Cd2HfZrN4 [P2/m, No. 10], at the lattice parameters of Mg2HfZrN4 / HISS+SOC / calculated smallest direct gap 3.791 eV / shear modulus (Hill average) 135.6 GPa / Young's modulus (Hill average) 357.8 GPa / Poisson's ratio (Hill average) 0.319 / longitudinal speed of sound in a polycrystal 7.073 km/s / transverse speed of sound in a polycrystal 3.647 km/s
Pd4Au5 [C2/m, No. 12] / LDA (remark: doubtful) / refractive index at 589 nm 2.239 / extinction coefficient at 589 nm 3.788
NaTaF6 [P42/mcm] / r2SCAN0+SOC / calculated band gap 9.64 eV
Ni2Cu7 [Immm, No. 71] / PBEsol / bulk modulus 182 GPa
magnesium acetylide (MgC2) [P42/mnm, No. 136], biaxially strained by +0.75% in the (110) plane / HSE06 / calculated band gap 3.84 eV
WMo [Fd-3m, No. 227] / EAM (force field) / bulk modulus 291 GPa
Bi2O2Te [I4/mmm] / HSE12 (remark: doubtful) / calculated band gap 0.58 eV
Ni3Pd [Imm2] / MACE-MPA-0 (machine-learned potential) / lowest optical phonon at the zone centre (negative if imaginary) 104.3 cm⁻¹
Ba4GeBr10 [I4/m, No. 87] / PET-OMat-S (machine-learned potential) / lowest optical phonon at the zone centre (negative if imaginary) -74.20 cm⁻¹
Co3NiCu2 [P4mm, No. 99] / LDA (remark: doubtful: it includes the strain energy of another functional's geometry) / formation energy 0.11 eV per atom
Sc2InB2N5 [P-1, No. 2] / r2SCAN / formation energy -1.02 eV per atom
Ru2Ir9Co [P4/mmm, No. 123], biaxially strained by -0.5% in the (100) plane / r2SCAN (remark: doubtful) / largest spin moment on one atom 1.890 μB